First-principles data

the (101) Co5BSi2 surface (I4/mcm, no. 140) (3.8 Å thick film) was studied in r²SCAN, where its surface formation energy equals 2.08 J/m2.